Simulation summary

## CaSn2S3 (I4/mmm), (110) slab, 5.7 Å film
HSE06 hybrid DFT results
mean nearest-neighbour distance: 2.611 Å
separation of the film's two opposite outermost atomic planes: 2.985 Å
shortest interatomic contact: 2.543 Å

## KYO2 (P6_3/mmc), (11-20) slab, 5.1 Å film
HSE06 hybrid DFT results
mean nearest-neighbour distance: 2.259 Å
separation of the film's two opposite outermost atomic planes: 4.634 Å
shortest interatomic contact: 2.135 Å

## Ti2Pd2In, (100) film, about 11 Å thick (on the ordered crystal's own axes), with Pt for the outermost Pd
DFT (PBEsol) results
mean nearest-neighbour distance: 2.650 Å
thickness excluding van der Waals radii: 9.357 Å
nearest-neighbor distance between a substituted site and the rest of the film: 2.618 Å

## ErFe2Si2 (I4/mmm), (100) slab, 3.9 Å film
DFT (PBEsol) results
mean nearest-neighbour distance: 2.393 Å
separation of the film's two opposite outermost atomic planes: 2.584 Å
shortest interatomic contact: 2.315 Å

## Y2Co2Zn (Immm), (100) slab, 6.1 Å film
r2SCAN meta-GGA results
mean nearest-neighbour distance: 2.489 Å
separation of the film's two opposite outermost atomic planes: 4.210 Å
shortest interatomic contact: 2.137 Å

## Rb2AgBiCl6 (I4/m), (100) surface, 11.0 Å film
HSE06 hybrid DFT results
mean nearest-neighbour distance: 2.746 Å
separation of the film's two opposite outermost atomic planes: 10.22 Å
shortest interatomic contact: 2.460 Å

## Y6AsN2S2 (C2/m), (110) slab, 15.9 Å film
r2SCAN meta-GGA results
mean nearest-neighbour distance: 2.464 Å
separation of the film's two opposite outermost atomic planes: 14.80 Å
shortest interatomic contact: 2.174 Å

## Hf2Pd3In (P-3m1), (10-10) surface, 8.0 Å film
r2SCAN meta-GGA results
mean nearest-neighbour distance: 2.706 Å
separation of the film's two opposite outermost atomic planes: 6.473 Å
shortest interatomic contact: 2.648 Å

## LaPtPdAl2 (P4/nmm), (100) slab, 4.4 Å film
r2SCAN meta-GGA results
mean nearest-neighbour distance: 2.556 Å
separation of the film's two opposite outermost atomic planes: 3.176 Å
shortest interatomic contact: 2.427 Å

## Ag4CuIn (P4/mmm), (110) slab, 6.3 Å film
r2SCAN meta-GGA results
mean nearest-neighbour distance: 2.725 Å
separation of the film's two opposite outermost atomic planes: 4.966 Å
shortest interatomic contact: 2.565 Å

## LaCu2P2, (10-11)-oriented slab, about 12 Å thick (on the ordered crystal's own axes), with Gd for the outermost La
DFT (PBEsol) results
mean nearest-neighbour distance: 2.409 Å
thickness excluding van der Waals radii: 8.924 Å
nearest-neighbor distance between a substituted site and the rest of the film: 2.800 Å

## AuCu3-type YbTl3, (111) slab, 5.4 Å film
r2SCAN meta-GGA results
mean nearest-neighbour distance: 3.230 Å
separation of the film's two opposite outermost atomic planes: 2.890 Å
shortest interatomic contact: 3.225 Å

## RhIn2 (P-62m), (10-10) slab, 12.8 Å film
r2SCAN meta-GGA results
mean nearest-neighbour distance: 2.714 Å
separation of the film's two opposite outermost atomic planes: 11.26 Å
shortest interatomic contact: 2.651 Å

## WSnS2Te2 (Cm), 2D form, 2 layers
r²SCAN+rVV10 results
mean nearest-neighbour distance: 2.548 Å
thickness excluding van der Waals radii: 9.909 Å
mean layer spacing: 6.443 Å

## ilmenite-type calcium stannate, (11-20) slab, 5.5 Å film
HSE06 hybrid DFT results
mean nearest-neighbour distance: 2.046 Å
separation of the film's two opposite outermost atomic planes: 4.651 Å
shortest interatomic contact: 1.960 Å

## ordered CdS0.6Se0.4 (Cm), (010) slab, 4.2 Å film
r2SCAN meta-GGA results
mean nearest-neighbour distance: 2.492 Å
separation of the film's two opposite outermost atomic planes: 2.906 Å
shortest interatomic contact: 2.464 Å

## PtV2Te6 (C2/m), sheet, 1 layer
r²SCAN+D3(BJ) results
mean nearest-neighbour distance: 2.675 Å
thickness excluding van der Waals radii: 3.698 Å
a-axis length: 3.681 Å
b-axis length: 19.68 Å

## TaMoS2Se2 (P2/m), 2D form, 2 layers
r²SCAN+D3(BJ) results
mean nearest-neighbour distance: 2.464 Å
thickness excluding van der Waals radii: 9.412 Å
mean layer spacing: 6.131 Å

## La3IrNi2Zn3 (P-62m), (10-10) surface, 12.3 Å film
r2SCAN meta-GGA results
mean nearest-neighbour distance: 2.693 Å
separation of the film's two opposite outermost atomic planes: 11.18 Å
shortest interatomic contact: 2.579 Å

## strontium nitride fluoride (Sr2NF) (Fd-3m), (001) slab, 5.3 Å film
HSE06 hybrid DFT results
mean nearest-neighbour distance: 2.483 Å
separation of the film's two opposite outermost atomic planes: 2.650 Å
shortest interatomic contact: 2.447 Å

## yttrium scandate (YScO3) (R-3), (10-11) slab, 4.5 Å film
HSE06 hybrid DFT results
mean nearest-neighbour distance: 2.114 Å
separation of the film's two opposite outermost atomic planes: 3.010 Å
shortest interatomic contact: 2.090 Å

## PdCuAl2 (Fm-3m), (110) slab, 6.4 Å film
r2SCAN meta-GGA results
mean nearest-neighbour distance: 2.577 Å
separation of the film's two opposite outermost atomic planes: 4.319 Å
shortest interatomic contact: 2.548 Å

## RhCo2 (P4/nmm), (001) slab, 10.4 Å film
DFT (PBEsol) results
mean nearest-neighbour distance: 2.470 Å
separation of the film's two opposite outermost atomic planes: 8.379 Å
shortest interatomic contact: 2.414 Å

## MoCr, (110)-oriented slab, about 10 Å thick, with W for the outermost Cr
DFT (PBEsol) results
mean nearest-neighbour distance: 2.581 Å
thickness excluding van der Waals radii: 8.581 Å
nearest-neighbor distance between a substituted site and the rest of the film: 2.584 Å

## Y2Cu2Ga (Immm), (100) slab, 6.2 Å film
r2SCAN meta-GGA results
mean nearest-neighbour distance: 2.647 Å
separation of the film's two opposite outermost atomic planes: 4.105 Å
shortest interatomic contact: 2.392 Å

## Pd4NiIn5 (P4/mmm), (110) slab, 9.1 Å film
r2SCAN meta-GGA results
mean nearest-neighbour distance: 2.726 Å
separation of the film's two opposite outermost atomic planes: 7.169 Å
shortest interatomic contact: 2.570 Å

## Ga2GeSe (I-42d), (110) slab, 6.1 Å film
HSE06 hybrid DFT results
mean nearest-neighbour distance: 2.474 Å
separation of the film's two opposite outermost atomic planes: 5.278 Å
shortest interatomic contact: 2.436 Å

## WPd4 (I4/m), (001) slab, 7.6 Å film
r2SCAN meta-GGA results
mean nearest-neighbour distance: 2.622 Å
separation of the film's two opposite outermost atomic planes: 5.832 Å
shortest interatomic contact: 2.549 Å

## CsMnBr3 (P63/mmc), (10-10) surface, 6.5 Å film
HSE06 hybrid DFT results
remark: not the ground state
mean nearest-neighbour distance: 2.884 Å
separation of the film's two opposite outermost atomic planes: 4.190 Å
shortest interatomic contact: 2.668 Å

## B2 ErZn (Pm-3m), (110) slab, 5.0 Å film
DFT (PBEsol) results
mean nearest-neighbour distance: 2.910 Å
separation of the film's two opposite outermost atomic planes: 2.552 Å
shortest interatomic contact: 2.910 Å

## Ag2SiTe3 (Cc), (010) slab, 13.3 Å film
r2SCAN meta-GGA results
mean nearest-neighbour distance: 2.577 Å
separation of the film's two opposite outermost atomic planes: 11.80 Å
shortest interatomic contact: 2.461 Å

## Pt2Au3Ag2 (C2/m), (100) surface, 9.5 Å film
r2SCAN meta-GGA results
mean nearest-neighbour distance: 2.740 Å
separation of the film's two opposite outermost atomic planes: 8.335 Å
shortest interatomic contact: 2.718 Å